Calculated properties

DD-PBE0 on HSE06 geometries run on alpha-quartz SiO2, C on the Si site complexed with the Cu interstitial, charge 0, spin 1/2, about C2 symmetry, nucleus: Cu with 2 O at 1.78 Å and 1 C at 1.91 Å, part of the defect and with the most spin (remark: transition-metal guests' couplings missed their lab check; the orbital term is left out, and may be large) finished: ⁶³Cu anisotropic hyperfine constant b (A∥ = a + 2b) = -280 MHz
HSE06 run on Si2N2O in Cmc21, Cu on Si's site, charge 0, spin 3/2, about C1 symmetry, nucleus: Cu with 1 O at 1.81 Å and 3 N at 1.87 to 1.89 Å, part of the defect and with the most spin (remark: transition-metal guests' couplings missed their lab check; the orbital term is left out, and may be large) finished: ⁶³Cu anisotropic hyperfine constant b (A∥ = a + 2b) = 35.0 MHz
PBEsol on HSE06 geometries run on diamond cubic Si in Fd-3m, Zn on Si's site next to interstitial Cu, charge +1, spin 1, about C3v symmetry, nucleus: Cu with 1 Zn at 2.34 Å and 6 Si at 2.55 to 2.58 Å, part of the defect, 2.58 Å from the atom with the most spin (remark: transition-metal guests' couplings missed their lab check; the ground state is unsure; probably depends on the cell's size; the orbital term is left out, and may be large) finished: ⁶³Cu anisotropic hyperfine constant b (A∥ = a + 2b) = 2.68 MHz